Relaxed structures from a DFT study of interstitial O near the interface of SiO2 on 4H-SiC(11-20)

They can include metastable forms and reference structures, such as a clean host or a free molecule. Learned potentials proposed many of the starting structures, and made any amorphous part.

A periodic cell (C80H4O58Si106), relaxed in r2SCAN:
248
Lattice="10.6618 0 0 0 10.0772 0 0.455 0.5969 26.1351" pbc="T T T"
Si 10.166 5.609 0.149
Si 2.846 0.224 0.621
C 2.84 2.137 0.585
C 8.103 2.112 0.558
C 4.576 7.114 0.647
C 10.12 7.375 0.624
C 6.442 9.526 0.622
Si 8.125 0.231 0.722
C 1.016 4.617 0.655
Si 4.609 5.221 0.688
Si 6.375 7.634 0.684
C 1.13 9.613 0.731
Si 1.025 2.696 0.752
Si 6.341 2.774 0.77
C 6.367 4.644 0.809
Si 1.226 7.779 0.859
O 8.991 4.902 1.034
Si 0.14 0.209 2.208
Si 5.464 0.175 2.162
Si 8.974 2.643 2.204
Si 3.703 2.711 2.184
C 3.678 4.594 2.217
Si 1.901 5.22 2.245
C 7.284 7.099 2.245
Si 3.737 7.743 2.239
Si 9.068 7.763 2.178
C 3.693 9.65 2.194
C 9.029 9.661 2.224
C 0.116 2.098 2.25
C 5.465 2.067 2.259
C 1.989 7.087 2.345
C 8.841 4.491 2.402
Si 7.125 5.217 2.387
Si 2.806 0.192 3.742
C 2.791 2.085 3.734
C 9.922 7.119 3.742
C 6.353 9.618 3.729
Si 8.125 0.168 3.771
C 8.105 2.043 3.769
Si 1.009 2.705 3.784
Si 6.329 2.68 3.803
C 1.006 4.59 3.779
Si 4.529 5.215 3.793
Si 9.898 5.225 3.786
C 4.607 7.114 3.773
Si 1.039 7.743 3.805
Si 6.381 7.739 3.772
C 1.03 9.633 3.751
C 6.269 4.569 3.874
Si 0.133 0.179 5.301
Si 5.458 0.172 5.29
C 0.123 2.073 5.318
C 5.444 2.062 5.33
Si 3.669 2.696 5.297
Si 9.006 2.69 5.301
C 3.651 4.586 5.325
C 9 4.582 5.315
Si 1.888 5.22 5.327
Si 7.218 5.213 5.349
C 1.913 7.115 5.335
C 7.25 7.108 5.315
Si 3.693 7.738 5.304
Si 9.024 7.73 5.299
C 3.682 9.626 5.291
C 9.019 9.616 5.303
Si 2.792 0.177 6.837
Si 8.125 0.173 6.842
C 2.784 2.071 6.837
C 8.118 2.07 6.846
C 4.577 7.11 6.84
C 9.908 7.107 6.842
Si 6.354 7.733 6.847
C 1.015 9.625 6.846
C 6.347 9.62 6.834
Si 1.008 2.695 6.861
Si 6.339 2.691 6.863
C 1.005 4.583 6.862
C 6.339 4.58 6.879
Si 4.562 5.214 6.856
Si 9.895 5.212 6.855
Si 1.022 7.736 6.862
C 5.45 2.069 8.401
C 10.78 2.073 8.406
Si 3.672 2.692 8.38
Si 9.004 2.695 8.391
C 3.678 4.582 8.393
C 9.01 4.584 8.391
Si 1.903 5.215 8.4
Si 7.234 5.214 8.404
C 1.911 7.111 8.394
C 7.243 7.109 8.383
Si 3.688 7.732 8.376
Si 9.019 7.734 8.382
C 3.678 9.62 8.378
C 9.009 9.623 8.382
Si 5.455 10.252 8.381
Si 10.785 10.256 8.39
C 2.78 2.065 9.909
C 8.113 2.072 9.93
Si 6.336 2.693 9.945
C 1.021 4.584 9.942
C 6.351 4.582 9.942
Si 4.575 5.211 9.931
Si 9.908 5.216 9.923
C 4.584 7.105 9.902
C 9.915 7.111 9.918
Si 1.025 7.737 9.931
Si 6.359 7.735 9.918
C 1.007 9.629 9.932
C 6.34 9.624 9.922
Si 2.785 10.25 9.921
Si 8.117 10.253 9.921
Si 1.006 2.697 9.952
Si 3.662 2.687 11.442
C 7.273 7.112 11.446
Si 3.698 7.72 11.433
C 5.438 2.074 11.489
C 10.767 2.088 11.515
Si 8.997 2.699 11.468
C 3.689 4.57 11.467
C 9.027 4.587 11.458
Si 1.922 5.217 11.48
Si 7.25 5.215 11.471
C 1.922 7.112 11.461
Si 9.044 7.743 11.46
C 3.672 9.611 11.46
C 9.001 9.629 11.458
Si 5.437 10.259 11.462
Si 10.777 10.265 11.479
C 2.731 2.043 12.924
C 4.643 7.044 12.905
C 8.078 2.056 13.001
Si 6.325 2.696 13.047
C 6.372 4.579 13.026
Si 4.591 5.167 13.012
Si 9.944 5.239 12.974
C 9.948 7.122 13.005
Si 6.378 7.747 12.959
Si 1.067 7.752 13.015
C 0.993 9.628 13.015
C 6.299 9.638 12.995
Si 2.76 10.241 12.997
Si 8.078 10.236 12.993
Si 1.013 2.733 13.068
C 1.075 4.63 13.054
Si 8.969 2.74 14.449
Si 3.853 7.688 14.406
Si 3.561 2.603 14.451
C 9.032 4.62 14.483
Si 7.283 5.309 14.502
C 2.069 7.215 14.536
C 7.257 7.169 14.505
Si 9.015 7.712 14.532
C 3.716 9.53 14.489
C 8.983 9.567 14.474
Si 10.692 10.226 14.52
C 5.35 2.048 14.577
C 10.714 2.045 14.592
C 3.719 4.507 14.601
Si 1.987 5.335 14.606
Si 5.443 10.229 14.591
H 8.491 9.943 15.379
H 2.861 2.088 15.643
O 4.755 7.268 15.741
O 0.955 5.064 15.834
O 3.054 9.483 15.816
O 6.195 9.472 15.845
O 5.461 2.702 15.893
O 6.435 5.013 15.866
Si 10.01 5.325 15.921
O 9.697 6.935 15.857
O 0.556 9.472 15.873
O 0.331 2.442 15.999
O 8.443 2.35 15.971
Si 4.985 4.297 16.002
Si 6.292 7.824 15.98
Si 1.778 8.411 15.968
Si 9.677 2.818 16.948
O 9.592 4.438 17.225
O 4.37 4.644 17.442
O 6.942 7.487 17.433
O 1.656 7.601 17.351
O 9.683 2.08 18.348
Si 1.743 7.817 18.948
Si 7.182 8.144 18.911
O 8.622 8.908 18.933
Si 4.576 4.314 19.003
O 5.874 9.08 19.133
O 3.325 8.061 19.194
O 4.053 2.833 19.289
O 0.648 8.958 19.326
O 6.138 4.379 19.386
O 3.722 10.456 19.613
Si 4.423 9.047 19.839
Si 9.325 2.139 19.919
O 3.75 5.342 19.908
O 1.413 6.517 19.865
Si 9.846 9.239 19.968
Si 3.327 1.774 20.235
O 1.738 2.042 20.222
O 7.778 2.493 20.159
O 7.232 7.118 20.152
O 9.695 0.683 20.465
O 10.187 3.23 20.736
Si 6.898 3.738 20.669
Si 2.479 5.736 20.817
Si 1.014 3.004 21.301
O 9.725 8.409 21.335
O 1.754 4.433 21.421
O 7.768 4.901 21.358
O 4.612 8.671 21.397
Si 7.218 6.396 21.603
O 3.732 1.817 21.797
O 5.836 3.265 21.769
O 3.05 6.637 22.043
O 5.694 6.395 22.166
Si 4.445 7.402 22.383
Si 5.018 2.221 22.667
O 8.149 7.059 22.744
O 1.044 2.293 22.768
Si 9.031 8.412 22.788
O 5.889 0.916 22.985
O 8.004 9.615 23.106
Si 7.185 0.665 23.919
O 8.03 2.052 23.938
O 4.46 7.953 23.899
O 10.243 8.506 23.866
O 4.57 2.907 24.047
O 10.061 3.708 24.064
Si 0.894 3.113 24.152
O 2.256 4.013 24.31
O 7.717 4.576 24.583
Si 8.675 3.26 24.789
O 9.637 6.087 25.001
Si 3.67 3.691 25.112
Si 10.387 9.16 25.327
Si 4.017 8.416 25.368
O 6.495 10.438 25.381
O 4.342 5.13 25.501
O 7.564 7.469 25.536
O 1.066 10.098 25.481
O 3.918 10.053 25.485
O 9.2 10.241 25.501
O 0.787 2.481 25.643
Si 8.035 5.87 25.559
O 2.513 7.826 25.676
H 6.028 2.898 25.753
H 2.22 5.5 26.05

A periodic cell (C80H4O58Si106, charge +1, net moment 1 μB), relaxed in r2SCAN:
248
Lattice="10.6618 0 0 0 10.0772 0 0.455 0.5969 26.1351" pbc="T T T"
Si 10.161 5.61 0.152
Si 2.844 0.227 0.618
C 2.837 2.139 0.584
C 8.1 2.116 0.556
C 4.572 7.116 0.647
C 10.117 7.378 0.624
C 6.439 9.529 0.619
Si 8.123 0.235 0.719
Si 1.022 2.7 0.749
C 1.013 4.62 0.655
Si 4.605 5.223 0.683
Si 6.37 7.636 0.681
C 1.128 9.616 0.73
Si 6.339 2.776 0.766
C 6.365 4.646 0.806
Si 1.222 7.781 0.858
O 8.993 4.908 1.048
Si 0.137 0.211 2.206
Si 5.462 0.178 2.159
Si 8.972 2.644 2.201
Si 3.701 2.714 2.18
C 3.675 4.596 2.217
Si 1.898 5.223 2.242
C 7.282 7.102 2.244
Si 3.734 7.746 2.236
Si 9.066 7.765 2.174
C 3.69 9.652 2.194
C 9.026 9.664 2.224
C 0.114 2.101 2.251
C 5.463 2.07 2.258
C 1.986 7.09 2.345
C 8.841 4.492 2.409
Si 7.124 5.219 2.382
Si 2.804 0.194 3.74
C 2.789 2.087 3.735
C 9.92 7.12 3.743
C 6.351 9.62 3.729
Si 8.123 0.17 3.769
C 8.103 2.045 3.77
Si 1.007 2.708 3.782
Si 6.327 2.683 3.799
C 1.004 4.592 3.781
Si 4.526 5.219 3.789
Si 9.896 5.228 3.788
C 4.604 7.117 3.774
Si 1.036 7.746 3.803
Si 6.378 7.741 3.769
C 1.028 9.636 3.752
C 6.266 4.571 3.874
Si 0.131 0.181 5.299
Si 5.456 0.174 5.287
C 0.121 2.075 5.32
C 5.441 2.064 5.331
Si 3.667 2.699 5.293
Si 9.004 2.693 5.299
C 3.649 4.588 5.327
C 8.997 4.584 5.32
Si 1.887 5.223 5.323
Si 7.217 5.216 5.345
C 1.911 7.117 5.337
C 7.248 7.111 5.316
Si 3.691 7.741 5.302
Si 9.022 7.732 5.297
C 3.68 9.628 5.293
C 9.017 9.618 5.304
Si 2.791 0.179 6.834
Si 8.123 0.175 6.839
C 2.781 2.073 6.839
C 8.116 2.071 6.849
C 4.576 7.112 6.842
C 9.907 7.11 6.844
Si 6.353 7.736 6.844
C 1.013 9.628 6.848
C 6.346 9.623 6.836
Si 1.006 2.698 6.857
Si 6.338 2.693 6.858
C 1.003 4.586 6.865
C 6.336 4.582 6.881
Si 4.561 5.218 6.851
Si 9.893 5.216 6.852
Si 1.02 7.739 6.859
C 5.447 2.07 8.402
C 10.778 2.075 8.408
Si 3.669 2.696 8.373
Si 9.004 2.699 8.386
C 3.676 4.584 8.395
C 9.008 4.586 8.395
Si 1.902 5.219 8.395
Si 7.234 5.218 8.398
C 1.911 7.114 8.397
C 7.243 7.111 8.386
Si 3.687 7.735 8.373
Si 9.018 7.736 8.38
C 3.678 9.623 8.38
C 9.009 9.625 8.384
Si 5.454 10.253 8.378
Si 10.784 10.258 8.387
C 2.776 2.068 9.909
C 8.111 2.073 9.934
Si 1.002 2.702 9.946
Si 6.337 2.698 9.933
C 1.02 4.587 9.945
C 6.349 4.584 9.944
Si 4.574 5.216 9.924
Si 9.908 5.22 9.919
C 4.584 7.108 9.905
C 9.916 7.113 9.921
Si 1.025 7.74 9.929
Si 6.36 7.736 9.916
C 1.007 9.632 9.935
C 6.341 9.625 9.925
Si 2.784 10.252 9.917
Si 8.118 10.254 9.92
Si 3.657 2.694 11.429
C 7.275 7.112 11.45
Si 3.698 7.723 11.432
C 5.432 2.072 11.488
C 10.765 2.091 11.521
Si 8.994 2.704 11.463
C 3.688 4.574 11.469
C 9.028 4.589 11.463
Si 1.921 5.223 11.476
Si 7.253 5.218 11.463
C 1.924 7.116 11.464
Si 9.048 7.744 11.46
C 3.673 9.614 11.464
C 9.003 9.632 11.461
Si 5.438 10.255 11.459
Si 10.778 10.268 11.477
C 2.733 2.047 12.922
C 4.646 7.051 12.911
C 8.069 2.053 13.014
Si 6.324 2.704 13.011
C 6.369 4.575 13.03
Si 4.592 5.173 13.006
Si 9.946 5.245 12.976
C 9.951 7.127 13.01
Si 6.386 7.741 12.962
Si 1.071 7.758 13.014
C 0.996 9.634 13.018
C 6.306 9.635 12.996
Si 2.762 10.245 12.993
Si 8.087 10.232 12.996
Si 1.005 2.742 13.067
C 1.079 4.636 13.056
Si 3.536 2.626 14.442
Si 3.867 7.684 14.418
Si 8.969 2.746 14.457
C 9.038 4.623 14.486
Si 7.293 5.305 14.504
C 2.079 7.231 14.54
C 7.26 7.162 14.513
Si 9.021 7.712 14.538
C 3.714 9.548 14.505
C 8.986 9.568 14.48
Si 10.697 10.23 14.524
C 5.348 2.035 14.62
C 10.716 2.049 14.594
C 3.723 4.512 14.603
Si 1.984 5.346 14.606
Si 5.48 10.206 14.596
H 8.499 9.946 15.387
H 2.871 2.097 15.649
O 0.961 5.076 15.836
O 4.762 7.263 15.752
O 3.064 9.499 15.811
O 5.495 2.693 15.864
O 6.442 4.985 15.865
Si 10.013 5.329 15.931
O 9.705 6.939 15.861
O 0.567 9.487 15.877
O 6.208 9.457 15.857
O 8.445 2.353 15.976
O 0.332 2.451 15.994
Si 4.976 4.317 16.007
Si 6.306 7.808 16
Si 1.78 8.421 15.982
Si 9.679 2.818 16.96
O 9.596 4.44 17.228
O 4.364 4.615 17.444
O 6.954 7.464 17.442
O 1.668 7.605 17.353
O 9.685 2.075 18.351
Si 7.188 8.131 18.925
O 8.625 8.895 18.934
Si 4.574 4.299 19.019
Si 1.746 7.812 18.96
O 5.875 9.064 19.123
O 3.329 8.055 19.194
O 4.037 2.824 19.29
O 0.648 8.95 19.326
O 6.14 4.361 19.378
O 3.733 10.448 19.609
Si 4.429 9.038 19.843
Si 9.325 2.13 19.928
O 3.754 5.343 19.905
O 1.416 6.505 19.862
Si 9.847 9.228 19.974
Si 3.321 1.758 20.242
O 1.732 2.02 20.226
O 7.778 2.482 20.159
O 7.232 7.106 20.162
O 9.695 0.673 20.465
O 10.189 3.223 20.736
Si 6.897 3.727 20.672
Si 2.481 5.727 20.82
Si 1.015 2.991 21.304
O 9.724 8.396 21.338
O 1.764 4.417 21.415
O 7.766 4.889 21.361
O 4.622 8.661 21.397
Si 7.218 6.383 21.616
O 3.727 1.803 21.801
O 5.823 3.257 21.76
O 3.05 6.632 22.042
O 5.693 6.383 22.175
Si 4.446 7.394 22.387
Si 5.014 2.213 22.669
O 1.041 2.287 22.772
O 8.151 7.049 22.752
Si 9.03 8.405 22.793
O 5.89 0.912 22.983
O 8.004 9.609 23.107
Si 7.186 0.662 23.916
O 8.031 2.049 23.935
O 4.458 7.951 23.9
O 10.243 8.501 23.868
O 4.567 2.903 24.047
O 10.058 3.712 24.061
Si 0.89 3.113 24.152
O 2.252 4.013 24.31
O 7.707 4.575 24.575
Si 8.671 3.262 24.782
O 9.627 6.084 25.008
Si 3.667 3.691 25.108
Si 10.386 9.161 25.325
Si 4.013 8.417 25.366
O 6.494 10.441 25.381
O 4.34 5.129 25.499
Si 8.022 5.874 25.545
O 7.554 7.473 25.53
O 1.064 10.101 25.484
O 3.917 10.055 25.485
O 9.199 10.242 25.501
O 0.781 2.483 25.645
H 6.026 2.898 25.749
O 2.51 7.828 25.677
H 2.216 5.502 26.048

A periodic cell (C80H4O58Si106, charge -2), relaxed in r2SCAN:
248
Lattice="10.6618 0 0 0 10.0772 0 0.455 0.5969 26.1351" pbc="T T T"
H 1.819 4.812 0.051
C 10.113 7.216 0.495
Si 2.819 0.179 0.64
C 2.842 2.076 0.608
C 8.059 2.079 0.56
C 6.42 9.463 0.631
Si 8.107 0.2 0.704
C 4.556 7.07 0.693
Si 6.354 7.575 0.694
C 1.103 9.545 0.749
Si 1.035 2.711 0.76
Si 6.315 2.695 0.847
C 1.062 4.579 0.81
Si 4.579 5.175 0.795
Si 1.195 7.688 0.84
C 6.302 4.559 0.922
Si 9.023 2.744 2.137
Si 9.092 7.641 2.11
Si 5.451 0.122 2.177
Si 0.127 0.171 2.211
C 0.13 2.047 2.247
Si 3.69 2.658 2.213
C 7.295 7.048 2.225
C 3.679 9.602 2.215
C 9.033 9.581 2.188
C 5.445 2.003 2.324
C 3.669 4.545 2.298
Si 1.896 5.179 2.326
Si 3.719 7.705 2.263
C 8.987 4.521 2.392
Si 7.31 5.153 2.352
C 1.976 7.054 2.36
Si 8.144 0.135 3.733
C 8.136 2.011 3.738
C 9.929 7.075 3.742
C 6.367 9.568 3.731
Si 2.8 0.152 3.753
C 2.788 2.039 3.768
Si 6.367 2.647 3.811
Si 1.007 2.667 3.782
C 1.019 4.544 3.849
Si 4.585 5.167 3.809
Si 9.895 5.158 3.769
C 4.62 7.071 3.786
Si 1.03 7.705 3.808
Si 6.402 7.687 3.752
C 1.027 9.595 3.767
C 6.337 4.537 3.863
Si 0.136 0.147 5.298
Si 5.476 0.136 5.28
C 0.131 2.036 5.332
C 5.464 2.026 5.345
Si 3.688 2.66 5.301
Si 9.016 2.667 5.279
Si 1.91 5.178 5.346
Si 7.258 5.169 5.346
C 1.928 7.078 5.346
C 7.266 7.069 5.316
Si 3.708 7.698 5.304
Si 9.039 7.694 5.277
C 3.696 9.587 5.301
C 9.025 9.582 5.297
C 3.684 4.549 5.35
C 9.031 4.553 5.372
C 8.133 2.037 6.848
C 9.925 7.077 6.847
Si 6.373 7.698 6.834
C 6.361 9.585 6.838
Si 2.806 10.221 6.832
Si 8.138 10.22 6.824
C 2.798 2.037 6.85
Si 1.021 2.664 6.856
Si 6.357 2.659 6.861
C 6.36 4.548 6.892
C 1.029 4.551 6.893
Si 4.587 5.179 6.861
Si 9.915 5.179 6.867
C 4.596 7.075 6.851
Si 1.036 7.703 6.858
C 1.028 9.592 6.853
C 5.465 2.038 8.409
C 10.794 2.043 8.412
Si 3.688 2.662 8.377
Si 9.019 2.667 8.38
C 3.698 4.551 8.409
C 9.03 4.555 8.416
Si 1.923 5.184 8.406
Si 7.256 5.183 8.402
C 1.929 7.081 8.404
C 7.261 7.079 8.387
Si 3.706 7.701 8.372
Si 9.036 7.705 8.373
C 3.694 9.59 8.382
C 9.023 9.594 8.381
Si 5.471 10.221 8.371
Si 10.799 10.226 8.381
C 2.794 2.038 9.914
C 8.127 2.044 9.931
Si 1.02 2.67 9.944
Si 6.351 2.666 9.939
Si 4.593 5.183 9.93
Si 9.925 5.188 9.928
C 4.601 7.077 9.908
C 9.932 7.084 9.924
Si 1.042 7.709 9.927
Si 6.377 7.706 9.911
C 1.022 9.601 9.932
C 6.356 9.595 9.922
Si 2.8 10.222 9.911
Si 8.133 10.226 9.909
C 1.038 4.557 9.957
C 6.368 4.555 9.951
Si 3.676 2.663 11.436
Si 3.714 7.695 11.429
C 5.451 2.048 11.49
C 10.78 2.063 11.511
Si 9.01 2.674 11.458
C 3.705 4.545 11.473
C 9.044 4.562 11.469
Si 1.939 5.193 11.482
Si 7.266 5.189 11.47
C 1.939 7.087 11.467
C 7.29 7.087 11.45
Si 9.06 7.718 11.456
C 3.687 9.585 11.457
C 9.016 9.604 11.455
Si 5.452 10.233 11.451
Si 10.791 10.24 11.466
C 2.744 2.021 12.92
C 4.657 7.021 12.909
C 8.088 2.032 12.993
Si 6.336 2.674 13.04
C 6.387 4.557 13.031
Si 4.605 5.144 13.01
Si 9.958 5.218 12.976
C 9.963 7.1 13.01
Si 1.083 7.73 13.014
Si 6.393 7.723 12.956
C 1.008 9.605 13.005
C 6.314 9.614 12.989
Si 2.774 10.219 12.983
Si 8.091 10.212 12.982
Si 1.026 2.712 13.051
C 1.09 4.61 13.06
Si 3.573 2.583 14.443
Si 8.981 2.721 14.43
Si 3.866 7.671 14.403
C 9.044 4.601 14.486
Si 7.293 5.289 14.506
C 7.268 7.149 14.51
C 2.083 7.201 14.546
Si 9.028 7.69 14.532
C 3.731 9.513 14.474
C 8.995 9.545 14.466
Si 10.702 10.211 14.494
C 5.361 2.029 14.569
C 10.725 2.029 14.561
C 3.733 4.486 14.596
Si 2.001 5.317 14.61
Si 5.458 10.211 14.574
H 8.51 9.928 15.372
H 2.881 2.072 15.64
O 4.765 7.26 15.743
O 0.97 5.056 15.842
O 3.072 9.486 15.8
O 6.206 9.462 15.835
O 5.48 2.68 15.885
O 6.444 4.994 15.871
Si 10.022 5.3 15.925
O 9.705 6.912 15.862
O 0.571 9.482 15.851
O 8.465 2.319 15.95
O 0.357 2.429 15.961
Si 4.995 4.272 15.998
Si 6.303 7.816 15.983
Si 1.792 8.421 15.962
Si 9.706 2.777 16.922
O 9.609 4.395 17.219
O 4.344 4.621 17.412
O 6.942 7.493 17.439
O 1.652 7.681 17.376
O 9.737 1.995 18.292
Si 1.671 8.113 18.939
Si 7.147 8.178 18.916
O 8.536 9.022 18.929
Si 4.481 4.508 19.014
O 5.832 9.092 19.108
O 3.187 8.583 19.159
O 0.509 9.201 19.212
O 6.032 4.461 19.419
O 3.768 3.173 19.491
O 3.76 5.776 19.69
O 4.08 0.734 19.828
Si 9.31 2.232 19.84
O 7.759 2.618 19.929
O 1.4 6.875 19.928
Si 4.439 9.264 19.898
Si 9.747 9.386 19.965
O 7.25 7.147 20.143
O 1.674 2.001 20.393
Si 3.285 1.972 20.436
O 9.562 0.806 20.519
O 10.175 3.387 20.527
Si 6.857 3.752 20.624
Si 2.496 5.967 20.703
O 1.794 4.581 20.992
Si 0.961 3.222 21.236
O 7.734 4.899 21.323
O 9.698 8.504 21.299
O 4.591 8.699 21.393
Si 7.233 6.4 21.591
O 5.897 3.124 21.724
O 3.63 2.04 22.002
O 3.074 6.672 22.039
O 5.713 6.44 22.151
Si 4.46 7.436 22.399
O 8.221 7.024 22.699
Si 5.04 2.223 22.753
O 0.951 2.936 22.773
Si 9.017 8.429 22.765
O 5.762 0.802 22.978
O 7.926 9.57 23.086
O 10.218 8.483 23.841
Si 7.065 0.582 23.928
O 9.751 3.665 23.95
O 4.49 7.958 23.915
O 7.799 2.005 23.983
O 4.816 2.924 24.162
Si 0.76 3.833 24.184
O 2.477 3.972 24.28
O 7.421 4.545 24.519
O 0.616 5.525 24.488
Si 8.482 3.255 24.767
Si 3.753 3.648 25.147
Si 10.369 9.128 25.319
Si 4.022 8.379 25.399
O 6.421 10.293 25.388
O 7.409 7.365 25.483
O 3.895 10.013 25.506
O 0.988 10.148 25.517
O 9.132 10.159 25.477
O 0.677 2.881 25.574
O 4.408 5.091 25.587
Si 7.69 5.734 25.602
O 2.519 7.793 25.663
H 5.99 2.798 25.859
O 9.24 5.538 25.899
Si 10.782 6.003 25.979

A periodic cell (C80H4O58Si106, charge -2), relaxed in r2SCAN:
248
Lattice="10.6618 0 0 0 10.0772 0 0.455 0.5969 26.1351" pbc="T T T"
C 10.112 7.216 0.48
Si 2.809 0.192 0.638
C 2.837 2.095 0.606
C 8.044 2.081 0.553
C 6.412 9.461 0.637
Si 8.097 0.198 0.7
Si 1.037 2.804 0.741
C 4.556 7.087 0.691
Si 6.357 7.578 0.709
C 1.099 9.546 0.74
C 1.018 4.589 0.816
Si 4.592 5.199 0.819
Si 1.199 7.681 0.819
Si 6.309 2.716 0.873
C 6.317 4.575 0.944
Si 9.024 2.758 2.136
Si 9.091 7.638 2.107
Si 5.44 0.128 2.179
Si 0.124 0.177 2.201
C 0.128 2.049 2.214
Si 3.683 2.676 2.221
C 7.289 7.054 2.238
C 3.669 9.613 2.211
C 9.027 9.583 2.178
C 5.435 2.01 2.329
C 3.664 4.555 2.295
Si 1.866 5.176 2.254
C 1.971 7.06 2.344
Si 3.707 7.713 2.262
C 8.957 4.526 2.411
Si 7.302 5.163 2.381
Si 8.138 0.14 3.728
Si 2.789 0.161 3.75
C 8.13 2.017 3.733
C 9.925 7.08 3.738
C 6.359 9.577 3.73
C 2.779 2.048 3.763
Si 0.997 2.684 3.763
Si 6.36 2.657 3.816
C 1.023 4.556 3.841
Si 4.567 5.175 3.813
Si 9.899 5.162 3.763
C 4.611 7.081 3.785
Si 1.027 7.707 3.795
Si 6.393 7.696 3.757
C 1.02 9.6 3.761
C 6.317 4.545 3.877
Si 5.467 0.144 5.279
Si 0.129 0.155 5.29
C 0.124 2.043 5.321
C 5.455 2.033 5.347
Si 3.678 2.67 5.298
Si 9.011 2.676 5.275
Si 1.899 5.184 5.337
Si 7.251 5.176 5.349
C 1.92 7.085 5.341
C 7.259 7.077 5.318
Si 3.698 7.706 5.302
Si 9.034 7.699 5.272
C 3.687 9.596 5.298
C 9.018 9.588 5.293
C 3.673 4.558 5.354
C 9.026 4.561 5.371
C 2.789 2.045 6.848
C 8.125 2.044 6.845
Si 1.012 2.674 6.848
C 4.587 7.083 6.85
C 9.917 7.085 6.845
Si 6.365 7.706 6.834
C 1.019 9.601 6.849
C 6.353 9.593 6.837
Si 2.796 10.229 6.829
Si 8.13 10.228 6.819
Si 6.349 2.667 6.861
C 1.021 4.559 6.893
C 6.352 4.556 6.896
Si 4.578 5.187 6.86
Si 9.908 5.186 6.865
Si 1.028 7.71 6.851
C 5.456 2.046 8.41
C 10.786 2.051 8.408
Si 3.678 2.671 8.374
Si 9.011 2.676 8.377
C 3.689 4.559 8.409
C 9.021 4.563 8.417
Si 1.914 5.192 8.403
Si 7.248 5.191 8.403
C 1.92 7.09 8.401
C 7.253 7.087 8.388
Si 3.697 7.71 8.369
Si 9.028 7.713 8.369
C 3.685 9.598 8.381
C 9.015 9.602 8.378
Si 5.462 10.229 8.369
Si 10.79 10.235 8.376
C 2.785 2.046 9.913
C 8.118 2.052 9.93
Si 1.011 2.679 9.941
Si 6.343 2.675 9.938
Si 4.585 5.191 9.929
Si 9.916 5.196 9.926
C 4.593 7.085 9.908
C 9.924 7.093 9.923
Si 1.033 7.718 9.923
Si 6.368 7.715 9.909
C 1.013 9.61 9.931
C 6.347 9.604 9.922
Si 2.791 10.23 9.909
Si 8.124 10.234 9.906
C 1.03 4.566 9.957
C 6.359 4.563 9.953
Si 3.667 2.671 11.435
Si 3.705 7.704 11.426
Si 5.443 10.242 11.45
C 5.442 2.057 11.491
C 10.771 2.072 11.512
Si 9.001 2.683 11.457
C 3.696 4.553 11.474
C 9.035 4.571 11.47
Si 1.93 5.202 11.48
Si 7.257 5.198 11.469
C 1.93 7.096 11.466
C 7.281 7.095 11.45
Si 9.052 7.727 11.453
C 3.678 9.594 11.456
C 9.007 9.613 11.454
Si 10.782 10.249 11.463
C 2.734 2.03 12.921
C 4.649 7.03 12.908
C 8.08 2.042 12.996
Si 6.327 2.683 13.039
C 6.378 4.566 13.032
Si 4.596 5.153 13.009
Si 9.949 5.226 12.974
C 9.953 7.109 13.008
Si 1.073 7.739 13.009
Si 6.384 7.732 12.954
C 0.999 9.614 13.005
C 6.305 9.623 12.989
Si 2.765 10.227 12.982
Si 8.082 10.221 12.98
Si 1.017 2.721 13.053
C 1.081 4.619 13.061
Si 3.564 2.592 14.442
Si 8.971 2.731 14.435
Si 3.857 7.679 14.401
C 9.036 4.611 14.487
Si 7.285 5.298 14.505
C 2.074 7.208 14.542
C 7.259 7.159 14.51
Si 9.019 7.7 14.528
C 3.722 9.521 14.474
C 8.985 9.555 14.465
Si 10.692 10.221 14.493
C 5.352 2.037 14.569
C 10.715 2.038 14.569
C 3.724 4.495 14.599
Si 1.991 5.325 14.607
Si 5.448 10.22 14.573
H 8.499 9.936 15.37
H 2.871 2.081 15.64
O 4.756 7.268 15.743
O 0.961 5.064 15.842
O 3.06 9.491 15.8
O 6.196 9.472 15.836
O 5.473 2.689 15.886
O 6.437 5.004 15.873
Si 10.013 5.313 15.922
O 9.697 6.924 15.861
O 0.56 9.49 15.851
O 8.454 2.332 15.958
O 0.344 2.436 15.973
Si 4.989 4.28 15.997
Si 6.293 7.825 15.979
Si 1.779 8.427 15.953
Si 9.694 2.796 16.929
O 9.601 4.415 17.221
O 4.351 4.627 17.42
O 6.931 7.505 17.438
O 1.629 7.682 17.368
O 9.716 2.035 18.315
Si 1.677 8.141 18.919
Si 7.154 8.183 18.913
O 8.544 9.025 18.922
Si 4.476 4.516 19.02
O 3.201 8.607 19.096
O 5.849 9.109 19.128
O 0.518 9.23 19.204
O 3.737 3.196 19.5
O 6.017 4.443 19.452
O 3.768 5.798 19.692
O 4.069 0.75 19.805
Si 9.291 2.237 19.867
O 1.42 6.929 19.943
Si 4.434 9.278 19.875
O 7.738 2.603 19.983
Si 9.753 9.392 19.959
O 7.264 7.139 20.13
O 1.654 2.017 20.407
Si 3.27 1.977 20.426
O 9.563 0.807 20.525
O 10.147 3.385 20.587
Si 6.834 3.742 20.666
Si 2.503 5.993 20.697
O 1.768 4.615 20.942
Si 0.961 3.256 21.229
O 7.714 4.895 21.35
O 9.704 8.505 21.29
O 4.534 8.705 21.371
Si 7.234 6.41 21.586
O 5.871 3.123 21.774
O 3.607 2.021 21.993
O 5.711 6.47 22.134
O 3.077 6.651 22.063
Si 4.455 7.454 22.395
O 8.225 7.03 22.691
Si 5.01 2.179 22.762
O 1.025 3.033 22.789
Si 9.019 8.438 22.758
O 5.724 0.751 22.966
O 7.923 9.578 23.069
O 10.219 8.5 23.831
Si 7.026 0.546 23.929
O 9.648 3.553 23.895
O 4.5 7.98 23.907
O 7.682 2.005 24.003
O 4.722 2.826 24.186
Si 0.575 3.833 24.152
O 2.623 4.244 24.233
H 2.456 5.182 24.433
O 0.573 5.49 24.419
O 7.396 4.563 24.539
Si 8.388 3.234 24.79
Si 3.831 3.672 25.227
Si 10.359 9.134 25.319
Si 4.029 8.406 25.395
O 6.401 10.241 25.386
O 0.773 2.913 25.492
O 7.433 7.37 25.503
O 3.894 10.039 25.498
O 0.966 10.171 25.515
O 9.114 10.167 25.462
O 4.512 5.104 25.575
Si 7.719 5.743 25.63
O 2.521 7.825 25.62
H 5.977 2.838 25.874
O 9.276 5.514 25.86
Si 10.835 5.983 26.004
